## SrAg2S2 (space group I4/mmm)
DFT (PBEsol) results
remark: doubtful: it relaxed to a cell whose proportions differ from the given one's by over 8%
bulk elastic modulus: 69 GPa

## LaTlInBiSe4 (space group P2/m)
r2SCAN meta-GGA results
bulk elastic modulus: 38 GPa